First-principles data

* monoclinic HfO2 in P21/c, Ca on Hf's site next to Si on Hf's site: HSE06 (remark: some electrons of Ca_Hf–Si_Hf(-3) may be the host's own) binding energy (positive if they attract) (Ca_Hf(-2) + Si_Hf(-1) → Ca_Hf–Si_Hf(-3)) 0.20 eV
* HZO in Pc, F_O-Ga_Hf, ordered alloy: HSE06 binding energy (positive if they attract) (Fermi level at mid-gap) 0.47 eV, binding energy (positive if they attract) (between neutral defects) 4.88 eV